Computed values

Q: What does r²SCAN+rVV10 give for NbC(100) with a W2C(111) overlayer?
A: The work of separation is 3.57 J/m², the shortest distance across is 2.00 Å and the contact potential is 0.78 eV.

Q: What does r²SCAN+rVV10 give for LaSF(001) with a CuPN2(101) overlayer?
A: The work of separation is 1.11 J/m², the shortest distance across is 2.17 Å and the interface dipole is -0.32 eV.

Q: What does r²SCAN+rVV10 give for BaO2(001) with a Mn3Ga(001) overlayer (remark: this method failed a lab check: work of separation)?
A: The work of separation is 3.92 J/m².

Q: What does r²SCAN+rVV10 give for OsSb2(110) with a HfPdSn(110) overlayer?
A: The work of separation is 2.07 J/m², the shortest distance across is 2.50 Å and the interface dipole is 0.03 eV.

Task: estimate the r²SCAN+rVV10 result for a film of Al3Sc(111) on Hf-terminated HfB2(0001) (aluminium diboride type).
Answer: work of separation 3.60 J/m², work of adhesion (at most twice the metal's surface energy) 3.00 J/m², contact angle 0 degrees and spacing 2.53 Å

Q: What does r²SCAN+rVV10 give for monolayer MoSe2 on Y(0001)?
A: The unrelaxed work of separation is 1.983 J/m², the spacing is 2.392 Å, the work function of the contact is 3.336 eV and the change of vacuum level on adding the sheet is 1.202 eV.

Task: estimate the r²SCAN+rVV10 result for bilayer Cu3Te2O6Br2.
Answer: work of separation 0.267 J/m², shear stiffness 18.1 GPa/nm and gap between the layers' outermost nuclei 2.160 Å

Task: estimate the r2SCAN result for a La3Se4/β-Ga2O3(001) Schottky junction.
Answer: interface energy -0.36 J/m²

Q: What does r²SCAN+rVV10 give for P-3m1 Ti2O(01-11) on I-42d CuBS2(110) (remark: this method failed a lab check: work of separation)?
A: The work of separation is 2.03 J/m².

Q: What does r2SCAN give for Au(001)/GaAs(001) interface with Sn on the Ga site (at a coverage of 1.56 × 10¹⁴ atoms cm⁻²) (remark: a lone dopant may differ; an idealized interface; this method failed its lab check on Si and Ge)?
A: The shift of the electron barrier (doped less clean) is -0.12 eV.

Q: What does r²SCAN+rVV10 give for In(101) on LaPO4(010) (monazite structure)?
A: The spacing is 2.40 Å.

Task: estimate the r2SCAN result for crystalline HfMoC2 on top of a-ZrO2 (remark: a learned potential made the glass; this method failed its lab check).
Answer: effective work function 3.965 eV

Q: What does r2SCAN give for a Hf5Si3/Si(111) Schottky junction, with In segregation?
A: The interface energy is 1.07 J/m².

Q: What does r²SCAN+rVV10 with HSE06 band edges give for In2Ge2O7(010)/SrMg2As2(0001)?
A: The valence offset (film less substrate) is -3.31 eV and the conduction offset (film less substrate) is -1.29 eV.

Task: estimate the r²SCAN+rVV10 result for CaSc2O4(100) with an InGaN2(010) [wurtzite (10-10)] overlayer.
Answer: work of separation 0.92 J/m², shortest distance across 2.12 Å and interface dipole 1.32 eV

Task: estimate the r2SCAN result for FeB4 on β-Ga2O3(100).
Answer: interface energy 2.70 J/m²

Q: What does r²SCAN with HSE06 band edges give for a Gd3Si5/InAlP2(110) Schottky junction (remark: this method failed a lab check: a barrier's change between two contacts on one III–V crystal; this method failed a lab check: a barrier's change between two nitrides or other such compounds on Si or Ge; 4f levels left out)?
A: The electron barrier is 1.10 eV and the hole barrier is 1.13 eV.

Q: What does r²SCAN+rVV10 give for K3AuO(110) with a Gd2O3(110) overlayer?
A: The work of separation is 1.11 J/m², the shortest distance across is 2.22 Å and the interface dipole is 2.37 eV.

Task: estimate the r2SCAN result for Mo3Ir on top of a-Al2O3 (remark: a learned potential made the glass; this method failed a lab check: effective work function on HfO₂).
Answer: effective work function 4.216 eV

Task: estimate the r²SCAN+rVV10 result for cubic ZrO2(111) with a KN3(100) overlayer.
Answer: work of separation 0.58 J/m², shortest distance across 2.35 Å and interface dipole -1.36 eV

Q: What does r²SCAN+rVV10 with HSE06 band edges give for InAs(110)/AgAlTe2(110), lattice match 2 (remark: this method missed its lab check)?
A: The valence offset (film less substrate) is 0.32 eV and the conduction offset (film less substrate) is -1.36 eV.

Task: estimate the r²SCAN+rVV10 with HSE06 band edges result for SnS2(0001)/cubic HfO2(111).
Answer: valence offset (film less substrate) 0.11 eV and conduction offset (film less substrate) -3.04 eV

Task: estimate the r²SCAN+rVV10 result for InGaZnO4(11-20) with a CrB(010) overlayer.
Answer: shortest distance across 1.90 Å and interface dipole 0.11 eV

Q: What does r²SCAN+rVV10 give for YScO3(110) with a Pd2Si(11-21) overlayer?
A: The shortest distance across is 1.66 Å and the interface dipole is 2.44 eV.